Task: estimate the HSE06 hybrid DFT result for an O vacancy with added S near the interface of amorphous HfO2 on amorphous In2O3 (1.0 Å into the amorphous HfO2 from interface 1) (remark: one site in one model; a metastable level; its depth differs with its charge; this method missed its lab check).
Answer: transition level above valence band of amorphous In2O3 (+4/+3) 1.62 eV and transition level above valence band of amorphous In2O3 (+3/+2) 0.47 eV